{"compound": "silicon vacancy near the interface of SiO2 with the two polar faces of 4H-SiC in model 4", "system": "site bound to 4 C in 4H-SiC, 6.4 Å from interface 2, where its (000-1) carbon face meets SiO2", "method": "HISS", "remark": "one site in one model; the same calculation in HSE06 missed its lab check", "effective correlation energy U (charge -2) [eV]": 0.38, "effective correlation energy U (charge -3) [eV]": 0.49}